Simulation summary

Compound	Case	Functional	Remark	Result
hydroxylated monoclinic HfO2(-111), with 2.3 terminal OH and 2.3 bridging OH per nm²	C atom (in C6H18N3Zr; bonded to 3 H and N; one of 6 alike) of the adsorbed product of the step O-H* + Zr(NMe2)4 → O-Zr(NMe2)3* + HNMe2, coverage 0.76 per nm²	r²SCAN ΔSCF on r²SCAN+rVV10 geometries	not checked against measurements; the product may have lower forms	core-level C 1s binding-energy shift (relative to C bonded to 3 H and N in gaseous Zr(NMe2)4, a mean over 8 such atoms) -0.19 eV; initial-state part of the C 1s shift (relative to C bonded to 3 H and N in gaseous Zr(NMe2)4, a mean over 8 such atoms) 0.62 eV; final-state (screening) part of the C 1s shift (relative to C bonded to 3 H and N in gaseous Zr(NMe2)4, a mean over 8 such atoms) -0.81 eV
(101) surface of α-cristobalite SiO2 with a single-silanol density of 4.9 nm⁻²	C atom (in a molecule with no bond to the surface; bonded to H and 2 C; one of 4 alike) of intact adsorbed benzotriazole, θ = 0.61 nm⁻²	HSE06 ΔSCF on r²SCAN+rVV10 geometries	not checked against measurements	core-level C 1s binding-energy shift (relative to C bonded to H and 2 C in gaseous benzotriazole, a mean over 4 such atoms) -0.02 eV
4H-SiC	aluminum-nitrogen pair (Al_Si–N_C), 4H polytype, charge 0, on the Si site with 4 C at 1.88 to 1.89 Å and the C site with 4 Si at 1.88 to 1.90 Å, atom: C with 3 Si at 1.84 to 1.86 Å and 1 Al at 1.96 Å, 2.0 Å from the defect	PBEsol ΔSCF on r²SCAN geometries	such values missed their lab check	core-level C 1s binding-energy shift (relative to the same site in the perfect crystal) -0.57 eV; core-level C 1s binding-energy shift (relative to the mean over C's sites in the perfect crystal) -0.60 eV
SiO2 on the polar faces of 4H-SiC (model 2)	C atom (bonded to 1 C at 1.68 Å and 4 Si at 1.79 to 1.92 Å; 2.0 Å from the defect's centre; 1.5 Å into the 4H-SiC from the interface at the Si face (0001) of 4H-SiC) at a C dangling bond (backed by three Si, a C adatom over a second-layer C) with added H (charge +2; 0.5 Å into the amorphous SiO2 from the interface at the Si face (0001) of 4H-SiC) in a stack	PBEsol ΔSCF on HSE06 geometries	atoms' shifts narrowly missed their lab check; one small model of the interface; the defect has rebonded away from its first site	core-level C 1s binding-energy shift (relative to the mean line inside the 4H-SiC without the defect) 1.99 eV; initial-state part of the C 1s shift (relative to the mean line inside the 4H-SiC without the defect) 1.91 eV; final-state (screening) part of the C 1s shift (relative to the mean line inside the 4H-SiC without the defect) 0.08 eV
bare amorphous Al2O3	C atom (bonded to H and 2 C; one of 5 alike) of intact adsorbed aniline, coverage 0.90 per nm²	HSE06 ΔSCF on r²SCAN+rVV10 geometries	not checked against measurements; one small patch, and a learned potential made the glass	core-level C 1s binding-energy shift (relative to C bonded to H and 2 C in gaseous aniline, a mean over 5 such atoms) 0.95 eV
fluorinated wurtzite ZnO(10-10) with 11.9 F per nm²	C atom (bonded to 3 H and N; one of 2 alike) of intact adsorbed SiMe3(NMe2), θ = 0.75 nm⁻²	r²SCAN ΔSCF on r²SCAN+rVV10 geometries	not checked against measurements; the surface is metastable, as it has a lower form; a bond of the surface opens	core-level C 1s binding-energy shift (relative to C bonded to 3 H and N in gaseous SiMe3(NMe2)) 1.07 eV; initial-state part of the C 1s shift (relative to C bonded to 3 H and N in gaseous SiMe3(NMe2)) 2.09 eV; final-state (screening) part of the C 1s shift (relative to C bonded to 3 H and N in gaseous SiMe3(NMe2)) -1.02 eV
Ru(0001)-(2×2) with 0.25 ML of O in hcp sites	C atom (in C13H17HfO; bonded to 3 C and Hf; one of 2 alike) of reacted Hf(MeCp)2Me(OMe) (split into C13H17HfO (on O) and CH3 (on Ru)), θ = 0.57 nm⁻²	RPBE ΔSCF on r²SCAN+rVV10 geometries	not checked against measurements; other products may be lower	core-level C 1s binding-energy shift (relative to C bonded to 3 C and Hf in gaseous Hf(MeCp)2Me(OMe), after adding the adsorbate-free surface's work function) -0.16 eV
Cu2O(111) (clean surface)	C atom (in CH3; bonded to 3 H, and to O of the surface) of reacted GaMe3 (split into C2H6Ga (on O) and CH3O (with O from the slab, with no bond to the surface)), θ = 0.81 nm⁻²	HSE06 ΔSCF on r²SCAN+rVV10 geometries	not checked against measurements; another termination may be more stable; the surface is metastable, as it has a lower form; includes a rearrangement of the slab; other products may be lower; less sure, as electrons probably drifted into a level that the hole pulls down	core-level C 1s binding-energy shift (relative to C bonded to 3 H and Ga in gaseous GaMe3) 1.55 eV